First-principles data

Al1 Y2 Zn5 (#63) was studied in r2SCAN, where its ρλ product along the least favorable axis equals 30.1 ×10⁻¹⁶ Ω m².

Within r²SCAN+rVV10, Rb1 S5 Si1 Ta1 (#2) is found to have an E_f of -1.15 eV atom⁻¹.

Within r2SCAN, As5 Cu4 Sc2 (#139) is found to have a number of 3d electrons per scandium atom in filled states of 1.9, a scandium 3d band centre (filled states only, Fermi level at zero) of -2.52 eV, a number of 3d electrons per copper atom in filled states of 9.7, a copper 3d band centre (filled states only, Fermi level at zero) of -3.12 eV, a number of 4s electrons per arsenic atom in filled states of 1.7 and an arsenic 4s band centre (filled states only, Fermi level at zero) of -11.32 eV.

Cl6 Cs1 Na1 Tc1 (#163) was studied in r²SCAN+rVV10, where its density of states effective mass for electrons equals 15 m_e, its effective conduction band density of states (300 K) equals 1.5e+21 cm⁻³, its separation between the lowest conduction band and the next one of the same spin equals 0.00 eV, its valence-band hole effective mass equals 8.1 m_e, its hole density-of-states effective mass equals 7.4 m_e and its NV (300 K) equals 5.1e+20 cm⁻³.

Within HSE06, Cs3CaNp3S8 (R-3m) is found to have a calculated Eg of 0.74 eV.

CrFe3B2 (Fmm2) was studied in r2SCAN, where its optical reflectivity R at 450 nm equals 57 %, its optical reflectivity R at 550 nm equals 58 %, its optical reflectivity R at 633 nm equals 56 % and its optical reflectivity R at 650 nm equals 57 %.

NaGaMo2O8 (C2/c) was studied in r2SCAN, where its nearest-neighbour Mo–O distance equals 1.72 Å, its nearest-neighbour Ga–O distance equals 1.94 Å and its nearest-neighbour Na–O distance equals 2.37 Å.

Within r2SCAN, Ir6 Si4 Zr1 (#187) is found to have a N(EF) with SOC of 0.45 per eV per atom and an E_coh (SOC) of 6.49 eV atom⁻¹.